Computed values

Crystal  Space group  System  Theory  Remark  Result
Hf2TaSe6  -  neutral Hf vacancy in a sheet, 27-atom cell  hybrid DFT (HSE06)  doubtful  work function 6.06 eV
SrSc2S4  Cmcm  -  MACE-MPA-0 (machine-learned potential)  -  shear modulus (Hill average) 35.64 GPa; Young's modulus (Hill average) 90.85 GPa; highest zone-centre vibration of the computed cell 353.5 cm⁻¹; Poisson's ratio (Hill average) 0.275; longitudinal speed of sound in a polycrystal 5.883 km/s; transverse speed of sound in a polycrystal 3.280 km/s
Ta2NbSb  P4_2/mmc  -  DFT (LDA)  -  density of states within about 0.4 eV of the Fermi level 0.593 states/eV per atom
TaSn3S6Se2  Pm  sheet, 2 layers  optB86b-vdW  doubtful  work function 5.51 eV
MgWPt2  P4/mmm  Pt_Mg^0 center, 32-atom cell, from the pure elements  DFT (PBEsol)  -  formation energy 0.07 eV
Mg3HfNi8  Cm  V_Ni^0 center (site 2 of 4), 36-atom cell  BEEF-vdW  -  density of states within about 0.4 eV of the Fermi level 0.886 states/eV per atom
TaGa2Al  I4/mmm  (100) facet, 7.6 Å film  optB88-vdW  doubtful: it includes the strain energy of another functional's geometry  surface energy 1.60 J/m2
BaCuBi  I41md  -  DFT (PBEsol)  without LO-TO splitting  highest zone-center phonon 152 cm-1
Sc4TeSe3  Pmmm  V_Sc^0 center (site 3 of 3), 32-atom cell, from the pure elements  MS-B86bl  doubtful: it includes the strain energy of another functional's geometry  formation energy -0.11 eV
Co4PtNi  Pmm2  (110) facet, 4.1 Å film  DFT (r2SCAN)  -  work function 4.99 eV
Mg2Nb2O7  C2/m  -  vdW-DF-C09  doubtful: it includes the strain energy of another functional's geometry  formation energy -2.87 eV/atom
ScMn2Ga4  I4/mmm  (101) facet, 11.9 Å film  SOGGA  -  magnetic moment 0.73 μB/atom
ZrSeTe  P63mc  sheet, 2 layers  mBEEF  -  electron affinity 5.10 eV
Sn2Ge3SeTe4  R3m  -  rev-vdW-DF2  doubtful: it includes the strain energy of another functional's geometry  formation energy -0.23 eV/atom
ZrSeHI  R3m  sheet, 2 layers  HSE12s  doubtful  ionization potential 3.40 eV
LaCu3S3  R-3  Se substituting for S, 1 in 12  DFT (LDA)  -  theoretical widest gap near the Fermi level 0.978 eV; theoretical gap between filled and empty levels 0.978 eV